Calculated properties

Task: estimate the r2SCAN meta-GGA result for the (001) surface plane of In2 Se1 [Cmcm, No. 63] (film thickness 9.0 Å).
Answer: E$_{surf}$ 0.30 J m⁻²

Q: What does HSE06 hybrid DFT give for the (100) surface plane of Li1 Na1 Te1 [P4/nmm, No. 129] (film thickness 13.4 Å)?
A: The E$_{surf}$ is 0.39 J m⁻².

Task: estimate the PET-OMat-S (machine-learned potential) result for the (100) surface of Mg6RhAg [I4/mmm] (9.1 Å film).
Answer: E$_{surf}$ 0.83 J m⁻²

Task: estimate the r2SCAN meta-GGA result for the (100) surface plane of Cu2 O1 [Cmcm, No. 63] (film thickness 5.5 Å).
Answer: E$_{surf}$ 1.06 J m⁻²